Computed values

According to DD-RSH-CAM, the boron interstitial (Bᵢ) in GeAsSe in Pnna, orthorhombic (remark: a lower state may be missing; a further charge may be stable; this method missed its lab check) has a lowest stable defect charge state of -3 e. According to TASK on r2SCAN geometries, bulk AlN (P63mc) in which selenium occupies 6.25% of the nitrogen positions (impurity density 3.0×10²¹ cm⁻³) (periodic array of neutral dopants, at the undoped r2SCAN lattice, no spin-orbit coupling) (remark: not checked against measurements; the structure may be peculiar to so small a cell) has a computed mean position of the lowest impurity band in the majority spin channel within the gap above E_VBM of 0.13 eV, a computed bottom of the lowest-lying majority-spin impurity band within the bandgap, relative to the VBM of -0.28 eV, a computed top of the lowest majority-spin impurity band in the gap above the valence band edge of 0.50 eV, an electron filling of the lowest-lying majority-spin impurity band within the bandgap of 100 %, a Se weight of the lowest majority-spin impurity band in the band gap of 35 % and a localisation on the atoms neighbouring Se of the lowest majority-spin in-gap impurity band of 10 %.